## Hf2Pt6C (space group Fm-3m), on the lattice of Hf2Rh6C
PBEsol results
remark: doubtful
elastic constant C44: -186.3 GPa